gaseous MoCl2(CO)3, name: tricarbonyldichloromolybdenum by B2GP-PLYP-D3(BJ)//ωB97X-D3(BJ) (remark: not checked against measurements) -> anion VDE 4.07 eV
amorphous In-Ga-Zn oxide (In:Ga:Zn = 5:1:6), O atom (bonded to 2 In and 1 Zn; to 2 In and 2 Zn without the defect; 1.87 Å from the defect) at interstitial H (charge -1; as a hydroxyl; nearest metals Zn at 2.3 Å, Zn at 2.4 Å, Zn at 2.8 Å, Zn at 2.8 Å and In at 2.8 Å) by DFT-r2SCAN (remark: such values missed their lab check; a learned potential made the glass; it may ionize in a larger cell; metals trap two of the electrons, and in HSE06 such forms are almost never as stable as charge +1; includes a lasting rearrangement of the glass; the sign means little, as η is near 1) -> NQCC C_Q for ¹⁷O -3.97 MHz, EFG tensor asymmetry 0.96
wurtzite GaN with In on 33.3% of the cation sites, (0001) film at -1% biaxial strain, one quasi-random Ga32In16N48 cell, single domain by DFT (LDA) (remark: not checked against measurements) -> C11 319 GPa, C12 142 GPa, C13 106 GPa, C33 355 GPa, C44 74 GPa
h-BN-like Al0.75Sc0.25N with 16.7% Ga substitution on the cation sublattice, layers constrained to be planar, -2% biaxial strain relative to the wurtzite phase's (0001) plane, one Al28Sc12Ga8N48 SQS cell by r²SCAN+rVV10 -> effective coordination number of N 3.1, mean bond distance of N to its bonded neighbours 1.828 Å
tetragonal Al3Ru2 [I4/mmm], Os2Al3-type, uniaxial tension along [100], other stress components relaxed by DFT-r2SCAN -> lateral strain ε_lat parallel to [010] at 1% axial extension -0.3 %, lateral strain ε_lat parallel to [010] at 2.5% axial extension -0.7 %, lateral strain ε_lat parallel to [010] at 5% axial extension -1.3 %, lateral strain ε_lat parallel to [010] at 7.5% axial extension -1.9 %, lateral strain ε_lat parallel to [010] at 10% axial extension -2.4 %, lateral strain ε_lat parallel to [010] at 12.5% axial extension -3.2 %
InGaZnO4 (R3m) with Zr on 11.1% of the In sites (1.4×10²¹ cm⁻³), crystal with Ga and Zn in separate layers, periodic array of neutral dopants, at the undoped r2SCAN lattice, no spin-orbit coupling by DFT-r2SCAN (remark: the same calculation in HSE06 missed its lab check) -> conductivity effective mass along c (pristine host, rigid-band model, same electron density) 0.519 m0, free-carrier optical mass for light polarized perpendicular to c (rigid-band host, equal electron concentration) 0.444 m0
gas-phase dissociative electron attachment e⁻ + MoOCl(NEtMe) → MoOCl + NEtMe⁻ by r²SCAN-D4//ωB97X-D3(BJ) (remark: not checked against measurements; a ground state's spin is unsure) -> thermodynamic threshold energy at 0 K 2.78 eV
zinc blende SiGe, germanium vacancy, an ordered alloy, charge -2, spin 1, about D2d symmetry, nucleus: Ge with 4 Si at 2.40 to 2.43 Å, 2.43 Å from the atom with the most spin, mean of 8 alike by DFT-HSE06 (remark: a lower, rearranged state exists; the state is in doubt; the isotropic part lacks core polarization) -> isotropic ⁷³Ge hyperfine constant -1.55 MHz, anisotropic ⁷³Ge hyperfine coupling constant b (A∥ = a + 2b) -0.53 MHz
aqueous cleavage of the Si-O bond of SiH(OH)2-OSiH3 (a cluster model of hydrogen silsesquioxane) by water (helped by H3PO4), explicit solvation by 3 further H2O, 1 mol dm⁻³ etchant, by an associative mechanism by PBE0-D3(BJ)/SMD//B3LYP-D4 (remark: this method missed its lab check) -> overall free-energy barrier ΔG‡ (25 °C, largest climb from the reactants or any earlier minimum) 74.9 kJ/mol, log10(k_Eyring/s⁻¹) per bond at 25 °C with 1 mol/L etchant -0.3
the gas-phase dissociation B2Cl4 → BCl2 + BCl2, parent molecule: diboron tetrachloride by ωB97M-V//ωB97X-D3(BJ) (remark: not checked against measurements) -> bond dissociation energy at 0 K 4.42 eV
NH-terminated TiN(111) (a full NH monolayer on the sites of the next N layer), MoO2Cl2 adsorbed, 0.93 nm² supercell by r²SCAN+rVV10 (remark: crowded by its periodic images; the adsorbed molecule is an ion) -> difference in cell dipole moment, after minus before adsorption (positive if its positive end points outward) -1.22 e Å, ΔWF upon adsorption 2.37 eV, zero-point correction to the adsorption energy, ΔE_ZPE 0.00 eV, ΔS_ads^harm at 250 °C, 1 bar -154 J/(mol K)
GaAs [F-43m], ordered alloy formed by replacing 1 out of every 8 Ga atoms with B, Ga7BAs8 (F-43m), uncharged cell, pure shear stress on (111) along [11-2], other stresses zero by DFT-r2SCAN -> change in volume when sheared to 42% strain -4.3 %
rutile TiO2 [P4_2/mnm], fluorine at the oxygen position, charge +1, atom: O with 3 Ti at 1.82 to 2.02 Å, 3.9 Å from the defect by PBEsol ΔSCF on r²SCAN geometries (remark: such values missed their lab check) -> EB(O 1s) − EB(O 1s, perfect crystal) 0.29 eV
monoclinic ZrO2 [P21/c], C on O's site next to C on O's site, in its lowest form at each charge by DFT-HSE06 (remark: the supercell may bias an open shell's anisotropy; not checked against measurements) -> min eig(Pij), elastic dipole tensor, q = +1, EF − E_VBM = 0 (positive for expansion) -1.2 eV, median eigenvalue of Pij for q = +1 and EF = Ev (positive = lattice expansion) 2.4 eV, largest principal value of the elastic dipole tensor in charge state +1 with the Fermi level at the VBM (positive for lattice expansion) 7.9 eV
gaseous Ta(NtBu)(NMe2)3, name: (tert-butylimido)tris(dimethylamido)tantalum by ωB97M-V//ωB97X-D3(BJ) -> weight of N-centered 2p orbitals in the vertical-ionization hole orbital 78 %, weight of H-centered 1s orbitals in the vertical-ionization hole orbital 17 %, √⟨r²⟩ of the orbital emptied upon vertical ionization 2.5 Å
low-density non-crystalline InGaZnO4 (mass density 5.53 g/cm³), O atom (bonded to 2 In and 2 Zn at 2.04 to 2.10 Å), quenched sample no. 3, free of defects by r²SCAN with semicore states (remark: such values missed their lab check; a learned potential made the glass) -> NQCC C_Q for ¹⁷O 4.50 MHz
amorphous ternary oxide containing indium and gallium in a mole ratio of 1 to 5, O atom (neighbours Ga at 1.84 Å (which has 5 O), Ga at 1.86 Å (4 O), Ga at 2.06 Å (5 O); 2.51 Å from the defect) at interstitial H (charge -1; as H on metal; nearest metals Ga at 1.6 Å, Ga at 2.6 Å, Ga at 3.1 Å, Ga at 3.2 Å and Ga at 3.3 Å) by DFT-r2SCAN (remark: not checked against measurements; a learned potential made the glass; usually not the lowest form at this charge; without the cell's charged background, about 0.2 eV higher per unit of positive charge; with the core hole its sign may differ) -> initial-state O 1s core-level binding energy shift relative to the O average in the defect-free film -0.09 eV, O 1s binding energy shift without final-state effects, relative to the same atom in the absence of the defect -0.75 eV
Sb–Cs pair (neutral atoms, isolated), state: lowest found, energy reference: free atoms by scalar-relativistic ωB97M-V (remark: not checked against measurements) -> interaction potential at an internuclear distance of 0.35 Å 10021.5 eV, interaction potential at an internuclear distance of 0.4 Å 7024.9 eV, interaction potential at an internuclear distance of 0.45 Å 5045.7 eV, interaction potential at an internuclear distance of 0.5 Å 3723.4 eV, interaction potential at an internuclear distance of 0.6 Å 2078.8 eV, interaction potential at an internuclear distance of 0.7 Å 1242.8 eV
adsorbed BN on Si-terminated TaSi2(10-12) by rev-vdW-DF2 (remark: this method missed its lab check) -> formation energy E_f with respect to gaseous BH3, NH3 and H2 -1.38 eV
monoclinic Ga2O3, copper at the gallium position, charge +1, spin 3/2, on the Ga site with 6 O at a mean 2.00 Å, about Cs symmetry, nucleus: Cu with 6 O at 1.94 to 2.03 Å, part of the defect and with the most spin by r²SCAN on HSE06 geometries -> Voronoi spin population of the atom 1.024 electrons
reaction Ru(C2H5)Cp(CO)2* → Ru(cyclo[CCHCHCHCH])(C2H5)(CO)2* + H* on Ru(0001) precovered with 3.1 C2H5 per nm², surface cell area 1.59 nm² by harmonic transition-state theory on RPBE//rev-vdW-DF2 (remark: may be too fast, as any rise to the separated fragments isn't counted; the reactant is unbound in this method, so this means little) -> lg(k_fwd/s⁻¹) at 200 °C 4.4, lg(k_fwd/s⁻¹) at 300 °C 5.8, lg(k_fwd/s⁻¹) at 400 °C 6.9
bare Si(100), with buckled dimers (p(2×2)), N atom (bonded to 2 C and Al) of intact adsorbed Al(NMe2)3, coverage 0.85 per nm² by r²SCAN+rVV10 -> smallest bonded N–C distance 1.44 Å, largest bond length d(N–C) 1.45 Å, internuclear distance of the nitrogen-aluminum bond 1.80 Å, perpendicular height above the outermost heavy atom of the adsorbate-free substrate 3.5 Å
cluster of 4 iridium atoms on the (101) face of α-cristobalite SiO2 bearing 4.9 NH2 groups per square nanometer, no reaction with the surface by HSE06+D3(BJ)//r²SCAN+rVV10 (remark: the same calculation in r2SCAN+rVV10 missed its lab check; may include a change of the surface itself; rests on an intact structure that is metastable against reacting with the surface; the surface is metastable, as it has a lower form) -> energy of the heaped or upright form less the flat-lying form 0.21 eV
Ti substituting for Mo adjacent to V_Se in free-standing monolayer 2H-MoSe2 by r²SCAN+rVV10 (remark: such values missed their lab check) -> trap level Et − Ev (+/0) -0.12 eV, trap depth Ec − Et (+/0) 1.69 eV, ε(+1/0) vs. vacuum -5.70 eV, trap level Et − Ev (0/-) 0.65 eV, trap depth Ec − Et (0/-) 0.92 eV, ε(0/-1) vs. vacuum -4.93 eV
supported W_4 cluster on bare TiC(100), lowest-energy isomer identified, without surface reaction by DFT-PBEsol (remark: the same calculation in r2SCAN+rVV10 missed its lab check; rests on an intact structure that is metastable against reacting with the surface) -> binding energy of one atom to the rest of the adsorbed cluster, relative to an isolated adatom (positive if bound) 2.87 eV
monoclinic HfO2(-111) fluorinated to 18.3 F atoms/nm², O atom (bonded to C, and to Hf of the surface) of intact adsorbed acetic acid, at a coverage of 0.76/nm² by r²SCAN on r²SCAN+rVV10 geometries (remark: the surface is metastable, as it has a lower form; a bond of the surface opens) -> net Bader charge of the oxygen atom in the ground state -1.26 e, atoms-in-molecules (AIM) charge on O with the core vacancy present and its charge counted -0.72 e, adsorbate Bader electron gain in the core-hole state (overstates charge transfer) 0.16
am-Ta3N5 by HSE06 on r²SCAN+rVV10 cells (remark: a learned potential made the glass) -> calculated E_LUMO − E_HOMO, including tail states 2.33 eV
4H-SiC [P6_3mc], magnesium at the silicon position complexed with arsenic at the silicon position, 4H polytype, charge +1, Cs symmetry, local vibrational mode: the highest of 4, mostly of atoms other than the defect's Mg, in a phonon gap by PBEsol at r²SCAN's lattice (remark: its lab check passed, but had no case like this) -> harmonic wavenumber ν̃ 675 cm^-1
H loss from CHNH2* to give CNH2* and H* on the Si-terminated (10-11) facet of hexagonal-phase MoSi2 by RPBE//rev-vdW-DF2 (remark: not checked against measurements) -> energy of reaction with all species adsorbed separately 0.04 eV
cubic Cu [Fm-3m], cleavage along a (111) plane doped with La at Cu sites, La areal density 4.52 nm⁻², i.e. 1 per 4 in-plane primitive cells, uncharged cell, interlayer spacing 2.06 Å at the cut by RPBE on rescaled r²SCAN geometries (remark: the same calculation in r2SCAN missed its lab check; the guests by themselves already part the crystal) -> change in relaxed ideal work of fracture per La atom (energy at the new surface minus that in the bulk, negative if embrittling) -1.68 eV, change in relaxed work of separation ΔW_sep/W_sep,0 relative to the pure crystal -51.9 %
pseudomorphic Zr on single-layer MoS2 by r²SCAN+rVV10 -> lattice mismatch strain with respect to the film's own hcp (0001) (positive for a film in tension) -1.9 %
a free-standing (001) film of 6 cation layers cut from tetragonal (P42/nmc) Hf0.5Zr0.5O2, indexed on a 3.6 × 3.6 × 5.2 Å cell, Hf and Zr in alternate planes, with 1 H2O taken up on each face per 26 Å² cell by one-shot HSE06 on r²SCAN+rVV10 orbitals and geometries (remark: not checked against measurements; the film left that phase as it relaxed, and what it became depends on the search; sensitive to the arrangement of H; the k-mesh can miss a band edge) -> E_vac − E_VBM at the surface with the higher E_vac 7.88 eV, ionization energy (IE) on the side with the lower vacuum energy 7.69 eV, electron affinity χ on the side with the higher vacuum level 2.25 eV, lower-vacuum-level-side electron affinity 2.05 eV, calculated bandgap (counting any surface states) 5.64 eV